non-crystalline In-Zn oxide of metal composition In:Zn = 2:1, O atom (neighbours Zn at 2.05 Å (which has 4 O), In at 2.10 Å (5 O), In at 2.30 Å (6 O), In at 2.35 Å (6 O); 3.59 Å from the defect) at interstitial H (charge -1; as H on metal; nearest metals Zn at 1.6 Å, Zn at 1.7 Å, In at 3.0 Å, Zn at 3.3 Å and In at 3.4 Å) / r2SCAN (remark: such values missed their lab check; a learned potential made the glass; usually not the lowest form at this charge) / quadrupole coupling C_Q of ¹⁷O -4.40 MHz / field-gradient asymmetry η 0.48
Si-terminated TiSi(210) (lattice constants b < c < a) with adsorbed H2 / r2SCAN+rVV10//rev-vdW-DF2 (remark: the same calculation in rev-vdW-DF2 missed its lab check on binding energies) / harmonic free energy of adsorption at 10 Pa (200 °C) 0.58 eV / harmonic free energy of adsorption at 10 Pa (300 °C) 0.78 eV / harmonic free energy of adsorption at 10 Pa (400 °C) 0.97 eV
decomposition of adsorbed SiClN(C(CH3)(NCH3))(CH3) to adsorbed N,N'-dimethylacetamidinate and adsorbed SiCl over Si-terminated CoSi2(111), Me-amd: N,N'-dimethylacetamidinate / harmonic transition-state theory on RPBE//rev-vdW-DF2 / log10 of the forward rate constant in s⁻¹ (200 °C) -0.7 / log10 of the forward rate constant in s⁻¹ (300 °C) 1.7 / log10 of the forward rate constant in s⁻¹ (400 °C) 3.3 / log10 of the backward rate constant in s⁻¹ (300 °C, per site at unit coverages) 1.5
O-site N dopant in amorphous InGaZnO (In/Ga/Zn = 4/2/3), charge 0, with N bonded to Ga at 1.89 Å, In at 2.12 Å, In at 2.16 Å / r2SCAN (remark: a learned potential made the glass) / Bader charge of that N -1.16 e
adsorbate-free W (110) facet, surface W atom (bonded to 10 W, and to 2 C of the adsorbate; 0.1 Å above the adsorbate-free surface's top heavy atom; one of 3 alike) beside the adsorbed product of the step aniline → NHPh* + H* (aniline dissociates at a bond to H), coverage 0.88 per nm² / PBEsol ΔSCF on r2SCAN+rVV10 geometries (remark: its lab check passed, but had no case like this; the product may have lower forms) / core-level W 4f7/2 binding energy (from the Fermi level, calibrated to one measured line) 31.18 eV / core-level W 4f7/2 binding-energy shift (relative to the substrate's own line) -0.21 eV
Zn(C2H5)2F* + MoF4* → Mo(C2H5)F4* + Zn(C2H5)F* on Mo(110) / optB88-vdW//rev-vdW-DF2 (remark: this method puts whole depositions too far uphill; a bond is so stretched that an adsorbate may be little more than its pieces) / reaction energy (each species adsorbed separately) 0.20 eV
t-ZrO2 (P42/nmc), clamped to the polar phase's (101) plane at +3% biaxial strain, in its own lowest orientation / PBEsol (remark: not checked against measurements; the tetragonal cell is distorted, and is tetragonal only on average) / mean optical permittivity 5.45
aqueous-phase [Cu(C6H4O2)(OH)(H2O)]−, square planar, doublet, ligand bound by 2 phenolic O; ligand, in any protonation state: catecholate / B3LYP-D4/C-PCM with no outer waters / highest harmonic wavenumber 3827 cm-1
the gas-phase reaction Zn(NH2)(NMe2) → Zn(NMe2) + NH2 / CCSD(T)//PBE0-D3(BJ) (remark: not checked against measurements) / bond dissociation enthalpy at 298 K 365.4 kJ/mol
amorphous SiO2 with 4.1 OH per nm², HfCl4 adsorbed on a full inhibitor layer of butyltrihydroxysilane (bound by Si(nBu)(OH)3 + H* → SiC4H11O2* + H2O; 2.8 per nm²), less one molecule per cell,, 1.45 nm² cell, gas at 10 Pa / transition-state theory on HSE06-D3(BJ)//r2SCAN+rVV10 (remark: not checked against measurements; one patch of a glass that a learned potential made; the slab has a lower form; with estimated vibrations) / log10 of the equilibrium fractional coverage by the intact molecule, ignoring reactions (250 °C) 0.0
gas-phase dissociation MoOCl(OiPr) → MoCl(OiPr) + O / B2GP-PLYP-D3(BJ)//ωB97X-D3(BJ) (remark: not checked against measurements) / bond dissociation energy at 0 K 6.96 eV
free-standing β-Ga2O3 (001) slab (C2/m phase) with 6 cation layers, indexed on a 12.2 × 3.0 × 5.8 Å cell, in-plane lattice relaxed, with areas as cut, bare / r2SCAN+rVV10 (remark: not checked against measurements) / spacing between cation layers 1 and 2 (counted from the surface, mean of both faces) 2.794 Å / spacing between cation layers 2 and 3 (counted from the surface, mean of both faces) 2.989 Å / spacing between cation layers 3 and 4 (counted from the surface, mean of both faces) 2.741 Å